Simulation summary

Within HSE06 on r2SCAN geometries, an O atom (bonded to 3 In; 3.78 Å from the defect) at an O vacancy (charge 0; the missing O was bonded to 2 In and 1 Ga; nearest metals Ga at 1.7 Å, In at 2.0 Å, In at 2.5 Å, Zn at 2.9 Å and In at 3.0 Å) in amorphous InGaZnO$_4$ cooled from the melt at 270 K/ps (remark: such values missed their lab check; a learned potential made the glass) is found to have a quadrupole coupling C_Q of ¹⁷O of 4.84 MHz.
the reaction Ru(Me-amd)2(CO)2(g) → Ru(s) + 1/2 C2H4(g) + 4 HCN(g) + 2 CO(g) + 3 CH4(g) (Me-amd: N,N'-dimethylacetamidinate) was studied in ωB97M-V with measured sublimation enthalpies (remark: this method missed its lab check), where its reaction enthalpy at 298 K equals 3.79 eV.
Within HSE06 on r2SCAN geometries, an In atom (neighbours O at 2.08, 2.11, 2.14, 2.18 and 2.30 Å; nearest metal In at 3.21 Å; 2.23 Å from the defect) at an O vacancy (charge +1; the missing O was bonded to 4 In; nearest metals In at 1.9 Å, In at 2.2 Å, In at 2.2 Å, In at 2.7 Å and In at 4.0 Å) in amorphous In$_2$O$_3$ (remark: a learned potential made the glass; it may ionize in a larger cell; this form is never the stable one in HSE06) is found to have a net s spin on the atom (in its PAW sphere) of 0.003 electrons, a net p spin on the atom (in its PAW sphere) of 0.002 electrons and a net d spin on the atom (in its PAW sphere) of 0.004 electrons.
An O atom (bonded to 4 Hf at 2.11 to 2.24 Å; 3.3 Å into the amorphous HfO2 from the interface) in a stack of HfO$_2$ on InAs(001) with In termination was studied in HSE (remark: one small model of the interface), where its intrinsic-atomic-orbital (IAO) charge of O (ground state) equals -0.78 e.
The reaction WF6 → WF5* + F* at a full inhibitor layer of (dimethylamino)trimethylsilane (bound by SiMe3(NMe2) + H* → SiC3H9* + C2H7N; 2.8 per nm²) on amorphous SiO2 with 4.1 OH per nm² (1.45 nm² cell, gas at 10 Pa) was studied in transition-state theory on ωB97M-V//r2SCAN+rVV10 (remark: not checked against measurements; from a constrained structure, not a true saddle; includes a rearrangement of the surface; one patch of a glass that a learned potential made; the product can fall back, so it assumes a further step that takes 1 s; the slab has a lower form; with estimated vibrations), where its log10 of the net rate per site in s⁻¹, ignoring competing reactions (250 °C) equals -18.0, its log10 of the net rate per site in s⁻¹, ignoring competing reactions (400 °C) equals -17.2 and its log10 of the net rate per site in s⁻¹, ignoring competing reactions (550 °C) equals -16.7.
Within LAK on r2SCAN geometries, an In atom (bonded to 6 O; 3.95 Å from the defect) at interstitial H (charge +1; as a hydroxyl; nearest metals Zn at 2.5 Å, Zn at 2.6 Å, Ga at 2.7 Å, In at 2.7 Å and In at 2.9 Å) in In-Ga-Zn oxide (amorphous, 2:2:1 metal atomic ratio) (remark: such values missed their lab check, which had only other elements; a learned potential made the glass) is found to have a quadrupole coupling C_Q of ¹¹⁵In of 135 MHz.
Within r²SCAN, an In atom (bonded to 6 O at 2.12 to 2.33 Å) in amorphous In-Zn mixed oxide with a molar In-to-Zn ratio of 1:1 (quenched sample no. 1, free of defects) (remark: such values missed their lab check, which had only other elements; a learned potential made the glass) is found to have a quadrupole coupling C_Q of ¹¹⁵In of 205 MHz and a field-gradient asymmetry η of 0.30.
the gas-phase reaction CHBr3 → CBr3 + H was studied in a collision-limit estimate on CCSD(T)//PBE0-D3(BJ) (remark: not checked against measurements), where its log10 of an upper bound on the high-pressure rate constant in s⁻¹ (200 °C) equals -26.4, its log10 of an upper bound on the high-pressure rate constant in s⁻¹ (300 °C) equals -18.8 and its log10 of an upper bound on the high-pressure rate constant in s⁻¹ (400 °C) equals -13.5.
the dissociative attachment process e + CFCl$_3$ → Cl⁻ + CFCl$_2$ in the gas phase was studied in PBE0-D3(BJ)//ωB97X-D3(BJ) (remark: not checked against measurements), where its thermochemical threshold energy at 0 K equals -0.43 eV.
Within r2SCAN+rVV10//rev-vdW-DF2, SiF$_3$N(CH$_3$)$_2$(a) → N(CH$_3$)$_2$(a) + SiF$_3$(a) at the Si-terminated WSi$_2$(112) surface, tetragonal polymorph (remark: the same calculation in rev-vdW-DF2 missed its lab check) is found to have an activation barrier from the adsorbed reactant of 0.70 eV and an energy of the transition state relative to the gas-phase reactant of -0.31 eV.
gaseous YCl2(OiPr)⁺ (doublet, cation of: dichloro(isopropoxo)yttrium) was studied in ωB97X-D3(BJ), where its zero-point energy equals 2.667 eV.
C on O's site with added F near the interface of amorphous SiO2 on amorphous InGaZnO4 (model 2) (2.0 Å into the amorphous InGaZnO4 from interface 1) was studied in TASK (remark: one site in one model; a metastable level in HSE06; the glass itself may hold the carrier; includes a wider rearrangement of the stack; the same calculation in HSE06 missed its lab check), where its transition level above valence band of amorphous InGaZnO4 (+3/+2) equals 2.40 eV.